Simulation summary

LaNiGeN in P4/nmm, Ni(Ge) (q = 0), cell size N_atoms = 32 | PBEsol | DOS near E_F (about ±0.4 eV): 0.503 states/eV per atom
PtPd2Ge4 in P-1 | LDA | DOS near E_F (about ±0.4 eV): 0.359 states/eV per atom
ZrNi2In5 in C2/m | HISS | DOS near E_F (about ±0.4 eV): 0.250 states/eV per atom
Sc2ZrIr9 in P4/mmm | PBEsol | DOS near E_F (about ±0.4 eV): 0.882 states/eV per atom